Relaxed structures from a DFT study of the ligand transfer F* + Sn(acac)2 → acac* + SnF(acac), which hands acac to the added Hf atom (originally bonded to 6 F) on HfF4(100) with one added HfF4 unit

They can include metastable forms and reference structures, such as a clean host or a free molecule. Learned potentials proposed many of the starting structures, and made any amorphous part.

A slab (C10F132H14Hf33O4Sn), relaxed in r2SCAN+rVV10 with the first 54 atoms held:
194
Lattice="12.5099 0 0 -3.1301 12.1119 0 0 0 32.5" pbc="T T F"
F 6.862 3.337 6
F -0.847 4.198 6.009
F -0.958 9.393 6
F 3.844 10.254 6.009
F 12.185 1.041 6.611
F 3.534 3.062 6.595
F 4.365 7.097 6.611
F 8.224 9.118 6.595
F 9.27 5.714 6.898
F 1.45 11.769 6.898
F 7.005 0.626 7.086
F -0.815 6.682 7.086
F 9.272 3.13 7.294
F 1.452 9.186 7.294
Hf 7.364 2.529 7.61
Hf 10.753 4.718 7.566
Hf -0.456 8.585 7.61
Hf 2.933 10.774 7.566
F 1.586 2.205 8.095
F 6.276 8.261 8.095
F 4.196 5.037 8.199
F 8.885 11.093 8.199
F 5.468 2.561 8.308
F 10.158 8.617 8.308
F 11.482 2.902 8.389
F 3.661 8.958 8.389
Hf -0.117 1.059 8.47
Hf 3.429 3.119 8.461
Hf 4.573 7.115 8.47
Hf 8.118 9.175 8.461
F 7.421 4.031 8.985
F -0.319 5.206 9.028
F -0.399 10.087 8.985
F 4.371 11.262 9.028
F 1.973 4.347 9.243
F 6.662 10.404 9.243
F 10.512 0.708 9.254
F 3.602 1.217 9.28
F 8.157 1.512 9.276
F 6.129 6.044 9.302
F 2.691 6.764 9.254
F 8.292 7.274 9.28
F 0.337 7.568 9.277
F -1.691 12.1 9.302
F 9.638 5.04 9.384
F 1.818 11.096 9.384
F 0.243 1.979 10.409
F 4.248 3.604 10.396
Hf 7.881 5.522 10.368
Hf 1.084 5.927 10.354
F 4.932 8.034 10.41
F 8.938 9.661 10.396
Hf 0.06 11.578 10.368
Hf 5.774 11.983 10.354
F 7.182 0.336 11.432
F 6.29 4.591 11.423
F 2.772 5.388 11.432
F -0.671 6.375 11.402
F 0.84 9.932 11.403
F 5.279 10.254 11.447
F -1.527 10.653 11.407
F 7.439 11.441 11.428
F 4.672 0.404 11.484
F 2.287 0.931 11.509
F 9.453 1.525 11.511
F 8.685 3.912 11.46
F 0.611 4.202 11.473
F 9.346 6.422 11.537
F 6.975 6.97 11.52
F 1.63 7.552 11.526
F -0.027 0.389 12.282
Hf 0.912 2.268 12.334
Hf 4.385 4.418 12.32
F 4.697 6.43 12.34
Hf 5.609 8.326 12.329
F 7.472 9.129 12.342
Hf 9.072 10.482 12.297
F 2.797 3.073 12.391
F 5.202 2.573 12.737
F 3.616 8.591 12.716
F 9.854 8.625 12.737
F 11.436 2.585 12.776
F 2.574 10.798 12.914
Hf 5.968 0.697 13.123
Hf 9.422 2.864 13.128
Hf 10.659 6.782 13.143
F -0.265 8.149 13.095
Hf 1.623 8.943 13.079
F 7.567 2.043 13.164
F 10.334 4.76 13.172
F -0.126 5.775 13.817
F 4.051 0.529 13.935
F 8.029 4.238 13.924
F 5.598 9.677 13.925
F 0.338 10.306 13.902
F -2.125 10.835 13.877
F 9.735 0.916 13.978
F 1.548 1.162 13.973
F 0.969 3.573 13.999
F 5.647 4.763 13.956
F 3.148 4.913 14.027
F 8.708 6.615 14.03
F 6.286 7.274 14.041
F 7.892 10.911 13.978
F 4.425 11.811 14.041
F 1.899 7.137 14.104
F 2.525 9.435 14.967
Hf -0.665 11.72 15.043
F 6.083 1.418 15.101
F 9.991 3.124 15.08
Hf 1.39 5.298 15.074
Hf 7.154 5.683 15.081
F -1.691 7.442 15.067
Hf 6.165 11.298 15.097
F -1.02 9.85 15.902
F -0.301 4.362 16.021
F 2.852 1.377 16.059
F 6.996 9.672 16.071
F 1.087 11.332 16.14
F 8.418 0.774 16.205
F 6.711 3.846 16.164
F 8.821 5.14 16.186
F 5.398 6.014 16.189
F 0.416 6.677 16.191
F 4.568 10.439 16.219
F -2.272 11.996 16.3
F 2.132 3.871 16.436
F 2.807 6.271 16.363
F 7.545 7.217 16.443
F 7.595 12.059 16.381
F 1.083 8.833 16.871
Hf 2.603 10.189 16.892
Hf 6.963 1.971 16.985
Hf 10.431 4.096 16.987
F 11.311 2.213 17.097
Hf -0.892 8.081 17.101
F 4.936 2.324 17.226
F 10.743 6.112 17.267
F 9.625 8.458 17.308
F 6.284 0.009 17.355
F 8.739 2.942 17.409
F 3.6 8.473 17.545
Hf 3.011 2.556 17.8
Hf 4.18 6.513 17.818
Hf 12.094 0.452 17.909
Hf 7.571 8.721 17.913
F 1.049 1.983 17.976
F 4.036 4.506 17.973
F 8.518 10.544 18.138
F 3.315 0.614 18.391
F 5.953 7.21 18.386
F -0.826 9.818 18.362
F 6.085 9.742 18.563
F -0.202 7.404 18.738
F 1.748 10.433 18.653
F 10.696 4.06 18.85
F 6.872 2.015 18.877
F -2.076 11.846 19.11
F 10.94 0.803 19.351
F 3.402 6.542 19.533
F 8.233 8.022 19.544
F 2.886 2.922 19.651
Hf -0.101 11.162 19.836
F 4.658 0.094 20.454
H -1.343 7.325 20.838
O 0.094 9.531 20.897
O 2.81 9.918 21.093
F -0.927 11.972 21.342
Sn 6.606 0.106 21.42
H 4.036 4.06 21.424
H 4.918 8.484 21.42
C 0.366 8.398 21.481
C 2.818 8.793 21.632
C -0.825 7.549 21.772
C 1.637 8.018 21.829
O 5.907 2.132 21.859
C 4.126 8.234 22.125
H -0.551 6.62 22.265
H 1.747 7.044 22.287
H 4.088 7.158 22.28
C 4.478 3.912 22.413
H -1.52 8.109 22.402
C 4.886 2.476 22.539
H 5.365 4.544 22.476
H 4.369 8.715 23.077
O 2.337 11.752 23.142
H 3.752 4.205 23.168
C 4.148 1.614 23.361
C 4.456 0.282 23.615
H 3.267 2.016 23.839
H -0.081 10.85 23.864
C 0.436 11.577 24.496
H 2.824 0.069 25.014
H 1.037 11.017 25.214

A slab (C10F132H14Hf33O4Sn), relaxed in r2SCAN+rVV10 with the first 54 atoms held:
194
Lattice="12.5099 0 0 -3.1301 12.1119 0 0 0 32.5" pbc="T T F"
F 6.862 3.337 6
F -0.847 4.198 6.009
F -0.958 9.393 6
F 3.844 10.254 6.009
F 12.185 1.041 6.611
F 3.534 3.062 6.595
F 4.365 7.097 6.611
F 8.224 9.118 6.595
F 9.27 5.714 6.898
F 1.45 11.769 6.898
F 7.005 0.626 7.086
F -0.815 6.682 7.086
F 9.272 3.13 7.294
F 1.452 9.186 7.294
Hf 7.364 2.529 7.61
Hf 10.753 4.718 7.566
Hf -0.456 8.585 7.61
Hf 2.933 10.774 7.566
F 1.586 2.205 8.095
F 6.276 8.261 8.095
F 4.196 5.037 8.199
F 8.885 11.093 8.199
F 5.468 2.561 8.308
F 10.158 8.617 8.308
F 11.482 2.902 8.389
F 3.661 8.958 8.389
Hf -0.117 1.059 8.47
Hf 3.429 3.119 8.461
Hf 4.573 7.115 8.47
Hf 8.118 9.175 8.461
F 7.421 4.031 8.985
F -0.319 5.206 9.028
F -0.399 10.087 8.985
F 4.371 11.262 9.028
F 1.973 4.347 9.243
F 6.662 10.404 9.243
F 10.512 0.708 9.254
F 3.602 1.217 9.28
F 8.157 1.512 9.276
F 6.129 6.044 9.302
F 2.691 6.764 9.254
F 8.292 7.274 9.28
F 0.337 7.568 9.277
F -1.691 12.1 9.302
F 9.638 5.04 9.384
F 1.818 11.096 9.384
F 0.243 1.979 10.409
F 4.248 3.604 10.396
Hf 7.881 5.522 10.368
Hf 1.084 5.927 10.354
F 4.932 8.034 10.41
F 8.938 9.661 10.396
Hf 0.06 11.578 10.368
Hf 5.774 11.983 10.354
F 7.179 0.32 11.429
F 6.288 4.596 11.421
F 2.772 5.391 11.433
F -0.663 6.377 11.41
F 0.848 9.93 11.399
F 5.283 10.251 11.446
F -1.524 10.654 11.415
F 7.44 11.439 11.428
F 4.668 0.395 11.491
F 2.288 0.932 11.509
F 9.46 1.525 11.505
F 8.679 3.913 11.461
F 0.613 4.201 11.474
F 9.349 6.425 11.529
F 6.974 6.973 11.52
F 1.63 7.556 11.522
F -0.024 0.386 12.284
Hf 0.914 2.267 12.335
Hf 4.385 4.421 12.318
F 4.695 6.434 12.343
Hf 5.608 8.329 12.33
Hf 9.071 10.48 12.3
F 2.794 3.075 12.39
F 7.475 9.128 12.35
F 5.198 2.575 12.721
F 3.616 8.597 12.727
F 9.861 8.624 12.727
F 11.438 2.584 12.769
F 2.573 10.798 12.946
Hf 5.967 0.704 13.121
F 7.57 2.043 13.119
Hf 9.424 2.863 13.125
Hf 10.656 6.779 13.145
F -0.26 8.141 13.119
Hf 1.619 8.941 13.081
F 10.326 4.76 13.156
F -0.143 5.76 13.838
F 5.657 4.766 13.948
F 5.596 9.69 13.924
F 0.319 10.327 13.864
F -2.145 10.822 13.898
F 4.06 0.541 13.957
F 9.731 0.926 13.98
F 1.549 1.153 13.977
F 0.966 3.57 14.005
F 8.031 4.21 13.951
F 3.156 4.901 14.032
F 8.691 6.605 14.004
F 6.287 7.286 14.04
F 7.882 10.921 13.977
F 1.909 7.109 14.076
F 4.42 11.828 14.055
F 2.461 9.398 14.996
Hf -0.668 11.709 15.046
F 6.104 1.489 15.064
F 10.035 3.136 15.07
Hf 1.397 5.295 15.076
Hf 7.154 5.689 15.075
F -1.726 7.434 15.064
Hf 6.162 11.306 15.1
F -0.974 9.816 15.901
F 2.828 1.336 16.089
F -0.263 4.372 16.069
F 7 9.671 16.074
F 1.081 11.314 16.134
F 8.432 0.79 16.206
F 6.695 3.897 16.19
F 8.836 5.148 16.166
F 5.389 6.062 16.158
F 0.419 6.727 16.157
F 4.564 10.435 16.21
F -2.275 11.938 16.327
F 2.171 3.861 16.418
F 2.791 6.276 16.37
F 7.557 7.216 16.448
F 7.602 12.047 16.389
Hf 2.602 10.201 16.909
Hf 6.958 2 16.966
Hf 10.436 4.1 16.981
F 1.101 8.838 17.018
F 11.293 2.208 17.113
Hf -0.891 8.069 17.119
F 4.921 2.313 17.185
F 6.294 0.048 17.268
F 10.744 6.114 17.253
F 9.617 8.463 17.301
F 8.742 2.959 17.386
F 3.615 8.482 17.547
Hf 3.014 2.548 17.819
Hf 4.185 6.511 17.804
Hf 12.099 0.457 17.915
F 1.036 1.995 17.936
F 4.086 4.506 17.944
Hf 7.58 8.719 17.903
F 8.521 10.538 18.171
F 5.956 7.219 18.384
F -0.861 9.79 18.39
F 3.314 0.642 18.477
F 6.049 9.746 18.518
F 1.799 10.612 18.654
F 6.849 2.091 18.85
F 10.676 4.073 18.849
F -0.257 7.369 18.77
F -2.078 11.93 19.157
F 10.891 0.759 19.337
F 3.391 6.511 19.511
F 8.219 7.995 19.535
F 2.795 3.033 19.627
Hf -0.124 11.091 19.899
Sn 4.724 11.198 20.458
O 0.73 9.436 20.656
O 3.497 9.457 20.71
F 4.234 0.106 20.825
H -0.918 7.389 21.044
O 6.537 10.317 21.168
H 5.351 7.783 21.328
F -1.317 11.005 21.386
C 0.85 8.453 21.465
C 3.347 8.483 21.522
C -0.416 7.806 21.92
C 2.089 7.987 21.896
H 8.397 8.731 21.907
H 9.123 10.323 21.896
C 4.574 7.839 22.092
H -1.073 8.574 22.335
C 7.055 10.312 22.339
C 8.407 9.69 22.427
H 4.368 6.848 22.489
O 4.399 11.589 22.536
H -0.244 7.018 22.649
H 2.082 7.127 22.55
H 4.962 8.467 22.901
H 8.741 9.568 23.455
C 6.445 10.834 23.487
C 5.179 11.421 23.537
H 6.997 10.764 24.413
H 7.549 0.861 24.763
C 4.63 11.904 24.843
H 3.675 11.41 25.032
H 5.308 11.726 25.673

A slab (C10F132H14Hf33O4Sn), relaxed in r2SCAN+rVV10 with the first 54 atoms held:
194
Lattice="12.5099 0 0 -3.1301 12.1119 0 0 0 32.5" pbc="T T F"
F 6.862 3.337 6
F -0.847 4.198 6.009
F -0.958 9.393 6
F 3.844 10.254 6.009
F 12.185 1.041 6.611
F 3.534 3.062 6.595
F 4.365 7.097 6.611
F 8.224 9.118 6.595
F 9.27 5.714 6.898
F 1.45 11.769 6.898
F 7.005 0.626 7.086
F -0.815 6.682 7.086
F 9.272 3.13 7.294
F 1.452 9.186 7.294
Hf 7.364 2.529 7.61
Hf 10.753 4.718 7.566
Hf -0.456 8.585 7.61
Hf 2.933 10.774 7.566
F 1.586 2.205 8.095
F 6.276 8.261 8.095
F 4.196 5.037 8.199
F 8.885 11.093 8.199
F 5.468 2.561 8.308
F 10.158 8.617 8.308
F 11.482 2.902 8.389
F 3.661 8.958 8.389
Hf -0.117 1.059 8.47
Hf 3.429 3.119 8.461
Hf 4.573 7.115 8.47
Hf 8.118 9.175 8.461
F 7.421 4.031 8.985
F -0.319 5.206 9.028
F -0.399 10.087 8.985
F 4.371 11.262 9.028
F 1.973 4.347 9.243
F 6.662 10.404 9.243
F 10.512 0.708 9.254
F 3.602 1.217 9.28
F 8.157 1.512 9.276
F 6.129 6.044 9.302
F 2.691 6.764 9.254
F 8.292 7.274 9.28
F 0.337 7.568 9.277
F -1.691 12.1 9.302
F 9.638 5.04 9.384
F 1.818 11.096 9.384
F 0.243 1.979 10.409
F 4.248 3.604 10.396
Hf 7.881 5.522 10.368
Hf 1.084 5.927 10.354
F 4.932 8.034 10.41
F 8.938 9.661 10.396
Hf 0.06 11.578 10.368
Hf 5.774 11.983 10.354
F 7.174 0.325 11.422
F 6.29 4.591 11.421
F 2.773 5.389 11.428
F -0.663 6.384 11.406
F 0.846 9.924 11.395
F 5.284 10.254 11.448
F -1.526 10.656 11.411
F 7.446 11.444 11.422
F 4.659 0.397 11.502
F 2.285 0.933 11.509
F 9.458 1.522 11.51
F 8.682 3.915 11.464
F 0.612 4.201 11.472
F 9.351 6.426 11.524
F 6.976 6.972 11.519
F 1.63 7.55 11.534
F -0.023 0.391 12.299
Hf 0.914 2.267 12.337
Hf 4.386 4.42 12.316
F 4.698 6.432 12.335
Hf 5.609 8.327 12.33
F 7.473 9.129 12.347
Hf 9.069 10.482 12.299
F 2.795 3.076 12.391
F 5.194 2.573 12.733
F 3.617 8.591 12.731
F 9.858 8.625 12.729
F 11.436 2.586 12.767
F 2.582 10.797 12.921
Hf 5.971 0.702 13.122
F 7.566 2.044 13.118
Hf 9.424 2.863 13.128
Hf 10.655 6.781 13.141
F -0.26 8.149 13.13
Hf 1.624 8.948 13.083
F 10.329 4.762 13.16
F -0.128 5.765 13.816
F 0.331 10.346 13.848
F 5.656 4.763 13.948
F 5.591 9.683 13.926
F -2.14 10.826 13.885
F 4.078 0.541 13.992
F 9.721 0.933 13.993
F 1.573 1.159 13.988
F 0.963 3.572 13.998
F 8.033 4.202 13.96
F 3.151 4.922 14.017
F 8.681 6.599 13.993
F 6.284 7.282 14.035
F 7.874 10.923 13.971
F 4.426 11.821 14.04
F 1.913 7.135 14.104
F 2.469 9.448 14.998
Hf -0.662 11.694 15.042
F 6.121 1.46 15.08
F 10.049 3.141 15.071
Hf 1.395 5.306 15.064
Hf 7.152 5.688 15.077
F -1.733 7.4 15.061
Hf 6.15 11.3 15.103
F -0.973 9.787 15.851
F -0.25 4.357 16.071
F 5.385 6.07 16.15
F 6.988 9.675 16.069
F 8.415 0.766 16.228
F 2.827 1.29 16.156
F 6.696 3.888 16.193
F 8.838 5.15 16.17
F 0.408 6.705 16.16
F 4.545 10.444 16.218
F 1.053 11.304 16.194
F -2.285 11.906 16.293
F 2.201 3.843 16.353
F 2.785 6.257 16.394
F 7.558 7.218 16.435
F 7.605 12.061 16.363
Hf 2.594 10.194 16.941
Hf 6.953 1.992 16.983
Hf 10.437 4.105 16.976
F 1.114 8.807 16.965
F 11.288 2.207 17.126
Hf -0.882 8.071 17.122
F 4.909 2.309 17.155
F 10.76 6.104 17.266
F 9.636 8.448 17.306
F 6.267 0.032 17.356
F 8.744 2.95 17.377
F 3.625 8.481 17.551
Hf 3.009 2.6 17.788
Hf 4.193 6.514 17.816
Hf 12.108 0.449 17.868
F 1.051 1.964 17.889
F 4.142 4.501 17.926
Hf 7.582 8.722 17.903
F 8.565 10.533 18.112
F -0.805 9.865 18.315
F 5.968 7.219 18.379
F 6.116 9.769 18.551
F 3.365 0.832 18.704
F 1.758 10.457 18.721
F 10.666 4.061 18.848
F -0.266 7.421 18.783
F 6.818 2.139 18.858
F -2.049 11.894 19.107
F 10.936 0.687 19.329
F 2.529 3.355 19.48
F 3.367 6.518 19.505
F 8.239 8.06 19.552
Hf -0.156 11.09 19.92
H 10.613 2.402 20.679
F -0.075 9.437 20.835
H 8.821 10.777 20.754
F 1.327 11.858 20.821
H -2.47 9.551 21.114
O 0.623 2.315 21.465
C 9.407 10.322 21.558
O -1.241 11.817 21.564
C 10.845 2.816 21.657
C -0.234 3.24 21.717
H 2.146 6.893 21.694
Sn 2.703 2.293 21.949
H 10.165 3.635 21.877
C 0.076 4.562 22.04
H -0.746 5.264 22.064
C -2.286 11.392 22.205
C 1.345 5.059 22.344
H 8.716 9.854 22.253
H 10.699 2.009 22.382
O 2.394 4.337 22.501
C 1.545 6.528 22.531
H 0.609 7.081 22.543
H 2.115 6.713 23.442
C -2.67 11.877 23.447
O 1.924 1.618 23.875
H 9.003 11.364 23.899
C 1.031 0.792 24.228
C 0.537 0.964 25.636
H 0.108 1.964 25.738
H 12.31 0.219 25.924
H 1.39 0.918 26.314

A slab (C5F131H7Hf33O2), relaxed in r2SCAN+rVV10 with the first 54 atoms held:
178
Lattice="12.5099 0 0 -3.1301 12.1119 0 0 0 32.5" pbc="T T F"
F 6.862 3.337 6
F -0.847 4.198 6.009
F -0.958 9.393 6
F 3.844 10.254 6.009
F 12.185 1.041 6.611
F 3.534 3.062 6.595
F 4.365 7.097 6.611
F 8.224 9.118 6.595
F 9.27 5.714 6.898
F 1.45 11.769 6.898
F 7.005 0.626 7.086
F -0.815 6.682 7.086
F 9.272 3.13 7.294
F 1.452 9.186 7.294
Hf 7.364 2.529 7.61
Hf 10.753 4.718 7.566
Hf -0.456 8.585 7.61
Hf 2.933 10.774 7.566
F 1.586 2.205 8.095
F 6.276 8.261 8.095
F 4.196 5.037 8.199
F 8.885 11.093 8.199
F 5.468 2.561 8.308
F 10.158 8.617 8.308
F 11.482 2.902 8.389
F 3.661 8.958 8.389
Hf -0.117 1.059 8.47
Hf 3.429 3.119 8.461
Hf 4.573 7.115 8.47
Hf 8.118 9.175 8.461
F 7.421 4.031 8.985
F -0.319 5.206 9.028
F -0.399 10.087 8.985
F 4.371 11.262 9.028
F 1.973 4.347 9.243
F 6.662 10.404 9.243
F 10.512 0.708 9.254
F 3.602 1.217 9.28
F 8.157 1.512 9.276
F 6.129 6.044 9.302
F 2.691 6.764 9.254
F 8.292 7.274 9.28
F 0.337 7.568 9.277
F -1.691 12.1 9.302
F 9.638 5.04 9.384
F 1.818 11.096 9.384
F 0.243 1.979 10.409
F 4.248 3.604 10.396
Hf 7.881 5.522 10.368
Hf 1.084 5.927 10.354
F 4.932 8.034 10.41
F 8.938 9.661 10.396
Hf 0.06 11.578 10.368
Hf 5.774 11.983 10.354
F 7.176 0.328 11.428
F 6.289 4.593 11.422
F 2.773 5.392 11.431
F -0.666 6.368 11.407
F 0.834 9.94 11.421
F 5.286 10.255 11.447
F -1.531 10.656 11.402
F 7.448 11.447 11.425
F 4.667 0.404 11.489
F 2.286 0.931 11.51
F 9.452 1.525 11.507
F 8.682 3.91 11.455
F 0.616 4.2 11.475
F 9.346 6.421 11.537
F 6.976 6.973 11.517
F 1.633 7.556 11.524
F -0.018 0.39 12.309
Hf 0.915 2.267 12.338
Hf 4.386 4.421 12.318
F 4.696 6.435 12.342
Hf 5.61 8.328 12.327
F 7.474 9.133 12.347
Hf 9.074 10.48 12.298
F 2.795 3.077 12.387
F 5.191 2.574 12.739
F 3.617 8.598 12.717
F 9.857 8.621 12.724
F 11.435 2.587 12.765
F 2.558 10.798 12.938
Hf 5.963 0.7 13.12
F 7.563 2.046 13.144
Hf 9.421 2.867 13.121
Hf 10.662 6.782 13.147
F -0.259 8.139 13.087
Hf 1.626 8.937 13.09
F 10.335 4.762 13.158
F -0.133 5.767 13.84
F 8.033 4.232 13.929
F 5.653 4.77 13.948
F 5.595 9.677 13.923
F 0.334 10.271 13.95
F -2.111 10.811 13.873
F 4.045 0.516 13.958
F 9.734 0.926 13.973
F 1.583 1.172 13.989
F 0.964 3.57 14.004
F 3.153 4.908 14.026
F 8.715 6.613 14.03
F 6.298 7.282 14.032
F 7.893 10.924 13.98
F 4.426 11.813 14.019
F 1.909 7.122 14.099
F 2.524 9.418 14.99
F 6.081 1.43 15.078
F 10.019 3.14 15.064
Hf 1.401 5.289 15.081
Hf 7.153 5.691 15.078
F -1.69 7.471 15.064
Hf 6.154 11.305 15.086
Hf -0.673 11.705 15.057
F -1.025 9.88 15.994
F -0.26 4.363 16.065
F 7.003 9.677 16.055
F 8.392 0.792 16.17
F 2.821 1.258 16.212
F 6.698 3.872 16.161
F 8.818 5.136 16.182
F 5.397 6.053 16.165
F 0.424 6.697 16.17
F 4.565 10.452 16.211
F 1.095 11.318 16.156
F -2.37 12.002 16.201
F 2.192 3.836 16.408
F 2.801 6.253 16.382
F 7.566 7.225 16.438
F 7.536 12.068 16.405
F 1.103 8.832 16.932
Hf 2.612 10.198 16.907
Hf 6.945 1.992 16.971
Hf 10.431 4.096 16.974
F 11.314 2.217 17.065
Hf -0.876 8.048 17.13
F 4.905 2.329 17.151
F 10.738 6.108 17.24
F 6.291 0.03 17.348
F 8.743 2.934 17.384
F 9.646 8.467 17.354
F 3.619 8.481 17.536
Hf 4.19 6.517 17.824
Hf 12.091 0.466 17.86
Hf 3.021 2.586 17.854
Hf 7.567 8.733 17.9
F 1.061 1.989 17.959
F 4.103 4.507 17.964
F 8.492 10.566 18.148
F 5.969 7.205 18.381
F -0.733 9.729 18.457
F 6.064 9.744 18.519
F 3.505 0.739 18.683
F -0.198 7.323 18.743
F 1.765 10.512 18.682
F 6.807 2.126 18.847
F 10.687 4.049 18.835
F -2.015 11.842 18.933
F 11.086 0.87 19.401
F 3.355 6.554 19.503
F 2.712 3.163 19.622
F 8.2 8.067 19.56
Hf -0.126 11.129 19.851
O -1.454 10.084 20.991
O 2.378 0.544 21.073
F 1.207 10.747 21.134
H 0.784 2.676 21.432
H 8.842 8.777 21.604
C 1.354 0.691 21.834
C -2.36 10.418 21.842
C -2.59 11.739 22.223
C 1.09 2.08 22.297
C 9.363 9.293 22.413
H 2.015 2.527 22.664
H 10.053 8.569 22.852
H 9.106 11.941 22.903
H 0.314 2.123 23.056
H 8.651 9.627 23.163

A slab (C10F132H14Hf33O4Sn), relaxed in r2SCAN+rVV10 with the first 54 atoms held:
194
Lattice="12.5099 0 0 -3.1301 12.1119 0 0 0 32.5" pbc="T T F"
F 6.862 3.337 6
F -0.847 4.198 6.009
F -0.958 9.393 6
F 3.844 10.254 6.009
F 12.185 1.041 6.611
F 3.534 3.062 6.595
F 4.365 7.097 6.611
F 8.224 9.118 6.595
F 9.27 5.714 6.898
F 1.45 11.769 6.898
F 7.005 0.626 7.086
F -0.815 6.682 7.086
F 9.272 3.13 7.294
F 1.452 9.186 7.294
Hf 7.364 2.529 7.61
Hf 10.753 4.718 7.566
Hf -0.456 8.585 7.61
Hf 2.933 10.774 7.566
F 1.586 2.205 8.095
F 6.276 8.261 8.095
F 4.196 5.037 8.199
F 8.885 11.093 8.199
F 5.468 2.561 8.308
F 10.158 8.617 8.308
F 11.482 2.902 8.389
F 3.661 8.958 8.389
Hf -0.117 1.059 8.47
Hf 3.429 3.119 8.461
Hf 4.573 7.115 8.47
Hf 8.118 9.175 8.461
F 7.421 4.031 8.985
F -0.319 5.206 9.028
F -0.399 10.087 8.985
F 4.371 11.262 9.028
F 1.973 4.347 9.243
F 6.662 10.404 9.243
F 10.512 0.708 9.254
F 3.602 1.217 9.28
F 8.157 1.512 9.276
F 6.129 6.044 9.302
F 2.691 6.764 9.254
F 8.292 7.274 9.28
F 0.337 7.568 9.277
F -1.691 12.1 9.302
F 9.638 5.04 9.384
F 1.818 11.096 9.384
F 0.243 1.979 10.409
F 4.248 3.604 10.396
Hf 7.881 5.522 10.368
Hf 1.084 5.927 10.354
F 4.932 8.034 10.41
F 8.938 9.661 10.396
Hf 0.06 11.578 10.368
Hf 5.774 11.983 10.354
F 7.166 0.322 11.416
F 8.67 3.905 11.445
F 6.285 4.6 11.417
F 2.772 5.391 11.429
F -0.66 6.386 11.417
F 0.872 9.936 11.403
F 5.29 10.256 11.444
F -1.524 10.657 11.419
F 7.454 11.446 11.423
F 4.668 0.392 11.495
F 2.287 0.927 11.518
F 9.455 1.518 11.506
F 0.613 4.201 11.475
F 9.348 6.433 11.515
F 6.97 6.973 11.522
F 1.619 7.552 11.534
F -0.013 0.388 12.322
Hf 0.916 2.262 12.34
Hf 4.38 4.426 12.309
F 4.684 6.442 12.346
Hf 5.603 8.331 12.325
Hf 9.074 10.479 12.31
F 2.788 3.076 12.38
F 7.476 9.127 12.359
F 5.192 2.584 12.714
F 11.435 2.586 12.743
F 3.608 8.616 12.715
F 9.876 8.626 12.713
F 2.561 10.813 13.022
Hf 5.957 0.717 13.113
F 7.558 2.065 13.104
Hf 9.425 2.869 13.107
F 10.321 4.763 13.107
Hf 10.655 6.78 13.14
Hf 1.621 8.941 13.117
F -0.246 8.128 13.169
F 0.276 10.369 13.782
F 8.044 4.209 13.946
F 5.667 4.768 13.927
F -0.172 5.743 13.861
F 5.57 9.688 13.915
F -2.155 10.809 13.929
F 4.038 0.601 13.954
F 9.743 0.967 13.996
F 1.575 1.171 14.023
F 0.941 3.568 13.997
F 3.167 4.87 14.029
F 8.679 6.603 13.97
F 1.944 7.044 14.039
F 6.276 7.29 14.036
F 7.856 10.93 13.969
F 4.462 11.867 13.965
F 10.077 3.196 15.042
Hf 7.154 5.689 15.045
F 2.338 9.318 15.045
Hf -0.623 11.702 15.042
F 6.097 1.473 15.07
Hf 1.402 5.287 15.056
F -1.76 7.426 15.058
Hf 6.116 11.321 15.065
F -0.846 9.801 15.936
F 1.196 11.299 16.016
F -0.206 4.399 16.14
F 5.397 6.029 16.142
F 0.432 6.807 16.095
F 6.927 9.674 16.055
F 4.485 10.541 16.143
F 8.397 0.821 16.184
F 6.693 3.897 16.158
F 8.83 5.166 16.165
F 2.865 1.19 16.29
F 2.235 3.761 16.302
F -2.294 11.893 16.28
F 2.725 6.133 16.44
F 7.561 7.228 16.389
F 7.552 12.048 16.357
Hf 6.926 2.019 16.965
F 11.257 2.211 17.036
Hf 10.429 4.113 16.957
F 3.717 8.354 17.043
Hf 2.606 10.195 17.044
Hf -0.866 8.044 17.138
F 4.89 2.379 17.207
F 10.763 6.11 17.242
F 9.625 8.433 17.22
F 1.162 8.795 17.264
F 6.259 0.106 17.361
F 8.731 2.97 17.363
Hf 12.074 0.485 17.797
F 1.006 2.011 17.843
Hf 4.207 6.555 17.757
Hf 7.637 8.734 17.825
Hf 2.975 2.639 17.856
F 4.086 4.551 18.029
F 8.619 10.543 18.055
F 5.971 7.34 18.308
F -1.014 9.753 18.434
F 6.23 9.898 18.533
F 1.303 10.904 18.5
F 10.673 4.032 18.823
F -0.32 7.362 18.817
F 3.6 10.089 18.811
F 3.339 0.929 18.879
F 6.836 2.161 18.862
F -2.125 12.014 19.093
F 10.914 0.727 19.281
F 2.443 3.362 19.53
F 3.44 6.817 19.462
F 8.236 8.046 19.489
Hf -0.314 11.116 19.815
Sn 4.944 11.382 20
F 0.868 10.128 20.931
O -1.82 10.18 20.939
O 5.417 9.62 21.056
O 2.572 0.41 21.302
H 8.044 9.605 21.351
H 4.92 6.964 21.477
O 3.422 11.574 21.513
C -2.671 10.647 21.764
H 1.613 2.809 21.867
C 1.566 0.712 22.048
C 4.76 9.001 21.975
C 8.75 9.715 22.179
C 5.266 7.627 22.275
H 6.356 7.619 22.254
C -2.622 11.953 22.277
H 9.17 8.724 22.352
C 3.077 10.762 22.438
C 1.618 2.065 22.668
C 3.663 9.51 22.66
H 1.348 11.933 22.845
H 12.229 0.159 22.942
H 8.214 10.07 23.057
H 2.564 2.184 23.2
H 4.896 7.247 23.225
H 0.785 2.245 23.343
H 3.229 8.89 23.431
C 2.011 11.248 23.368
H 1.441 10.422 23.789
H 2.491 11.79 24.188
